First-principles data

Within r2SCAN+rVV10, the (001) surface of Ca3CuSi2 (Pnma) is found to have a surface energy of 0.96 J/m2.
The (100) surface of FeGaAl (Pmmm) was studied in r²SCAN, where its surface energy equals 1.72 J/m2.
AuCu I(101) surface was studied in r2SCAN+rVV10, where its surface energy equals 1.45 J/m2.
Within r2SCAN+rVV10, Cs$_{6}$K$_{7}$(10$\bar{1}$2) surface (#194) is found to have a surface energy of 0.12 J/m2.
Within r²SCAN, C$_{8}$Hf$_{15}$N$_{8}$Nb(10$\bar{1}$) surface (#1) is found to have a surface energy of 2.64 J/m2.
Ga$_{7}$NiO$_{28}$Si$_{8}$(1$\bar{1}$1) surface (#1) was studied in r²SCAN, where its surface energy equals 0.96 J/m2.
AlHfMo(103) surface (#74) was studied in r²SCAN, where its surface energy equals 2.24 J/m2.
Al$_{2}$C$_{2}$NbTi$_{3}$(0001) surface (#156) was studied in GGA-PBEsol, where its surface energy equals 2.13 J/m2.
wurtz-stannite CdGeLi$_{2}$S$_{4}$(010) surface was studied in r²SCAN, where its surface energy equals 0.26 J/m2.
Pb$_{7}$Rh$_{3}$(211) surface (#229) was studied in r²SCAN, where its surface energy equals 0.50 J/m2.
Within r²SCAN, CoRu$_{3}$(0001) surface (#187) is found to have a surface energy of 2.40 J/m2.
B$_{6}$Ta$_{2}$Ti$_{3}$(111) surface (#65) was studied in r²SCAN, where its surface energy equals 3.31 J/m2.